First-principles data

Formula, Symmetry, Functional, Remark, Result, observed
LiNbO3, R3m, hybrid DFT (HSE06), -, bulk elastic modulus 137 GPa, LiNbO3 (R3c): bulk modulus 112 GPa
Sb2Al2NAs3, P-4m2, TM, -, mean atomic volume 23.0 Å3/atom, -
CuAl2GeO6, "P-3m1, #164", r2SCAN+D3(BJ), -, magnetization M 0.11 μB/atom, -
Ru2NiCu2Al5, Cm, SevenNet-l3i5 (machine-learned potential), without LO-TO splitting, ω_max(Γ) 380 1/cm, -